First-principles data

rev-vdW-DF2 predicts that the surface reaction BHCl_ads → BH_ads + Cl_ads on single-crystal Co(0001) has a B-Cl separation at the saddle point for the dissociating bond of 2.01 Å, an absolute value of the transition-state imaginary frequency, frozen slab of 85 cm⁻¹, a net Bader charge of the adsorbate at the transition state of -0.37 e and a zero-point energy correction to the forward activation energy of -0.01 eV.
rev-vdW-DF2 predicts that the loss of one Cl atom from adsorbed BCl3 to the Mo(321) surface, leaving BCl2* and Cl*, at a boron precoverage of 23.4 atoms per nm² (1.11 nm² cell) (remark: the layer has a lower arrangement that the search missed; the saddle has no imaginary mode on a rigid slab; the surface itself rearranges; counts from the reactant's rearranged layer) has a B-Cl separation at the saddle point for the dissociating bond of 2.11 Å, a net Bader charge of the adsorbate at the transition state of -0.55 e and a zero-point energy correction to the forward activation energy of -0.01 eV.